DFT results

| crystal | case | theory | remark | result |
|---|---|---|---|---|
| H-terminated Si(110) (one H per top-layer Si atom) | C atom (in CH3O2; bonded to 2 H and 2 O) of reacted HCOOH (turned into CH3O2 (with H from the slab, on Si)), coverage 0.80 per nm² | HSE06 ΔSCF on r2SCAN+rVV10 geometries | other products may be lower | C 1s BE (vs. E$_{vac}$ of the adsorbate-free surface, one-point calibration to experiment) 292.67 eV |
| hydroxylated β-Ga2O3(010), with 5.8 terminal OH and 5.8 bridging OH per nm² | C atom (in CH3O; bonded to 3 H and O) of the adsorbed product of the step OH* + MeOH → OMe* + H2O, coverage 0.73 per nm² | PBEsol ΔSCF on r2SCAN+rVV10 geometries | its lab check passed, but had no case like this; the product may have lower forms | C 1s BE (vs. E$_{vac}$ of the adsorbate-free surface, one-point calibration to experiment) 290.81 eV |
| bare anatase TiO2(101) | C atom (bonded to 2 H, C and S) of intact adsorbed BuSH, coverage 0.86 per nm² | PBEsol ΔSCF on r2SCAN+rVV10 geometries | its lab check passed, but had no case like this | C 1s BE (vs. E$_{vac}$ of the adsorbate-free surface, one-point calibration to experiment) 290.87 eV |
| α-cristobalite SiO$_2$(101) slab with single (Q3) silanols at a coverage of 4.9 nm⁻² | C atom (in C10H16, which has no bond to the surface; bonded to 3 C; one of 4 alike) of reacted Sr(C5Me5)2 (split into C10H15Sr (on O) and C10H16 (with H from the slab, with no bond to the surface)), coverage 0.61 per nm² | r2SCAN ΔSCF on r2SCAN+rVV10 geometries | its lab check passed, but had no case like this; other products may be lower | C 1s BE (vs. E$_{vac}$ of the adsorbate-free surface, one-point calibration to experiment) 289.55 eV |
| OH-terminated amorphous InGaZnO$_4$ (6.9 OH nm⁻²) | C atom (in C2H5Al; bonded to 3 H and C) of the adsorbed product of the step O-H* + O-AlEt2* → (O)2AlEt* + C2H6 (earlier: AlEt3 monomer binds at O-H and loses Et as C2H6), coverage 0.86 per nm² | HSE06 ΔSCF on r2SCAN+rVV10 geometries | its lab check passed, but had no case like this; one small patch, and a learned potential made the glass; the surface is metastable, as it has a lower form; the product may have lower forms | C 1s BE (vs. E$_{vac}$ of the adsorbate-free surface, one-point calibration to experiment) 289.02 eV |
| amorphous HfO2 with 6.7 F per nm² | C atom (bonded to 3 H and C; one of 2 alike) of intact adsorbed acetylacetone (enol), coverage 0.84 per nm² | r2SCAN ΔSCF on r2SCAN+rVV10 geometries | its lab check passed, but had no case like this; one small patch, and a learned potential made the glass; the surface is metastable, as it has a lower form | C 1s BE (vs. E$_{vac}$ of the adsorbate-free surface, one-point calibration to experiment) 291.51 eV |
| adsorbate-free W (110) facet | C atom (bonded to 3 H and C) of intact adsorbed Pt(MeCp)Me3, coverage 0.88 per nm² | PBEsol ΔSCF on r2SCAN+rVV10 geometries | its lab check passed, but had no case like this; partly dissociated, with a bond stretched by over 18%; at best metastable, as a reacted form is lower | C 1s BE (vs. E$_F$, one-point calibration to experiment) 284.80 eV |
| monoclinic ZrO$_2$($\bar{1}$11) hydroxylated to 4.5 bridged OH groups/nm² | C atom (bonded to H, O and C, and to O of the surface) of intact adsorbed MeCHO, coverage 0.75 per nm² | HSE06 ΔSCF on r2SCAN+rVV10 geometries | its lab check passed, but had no case like this; a bond of the surface opens | C 1s BE (vs. E$_{vac}$ of the adsorbate-free surface, one-point calibration to experiment) 292.62 eV |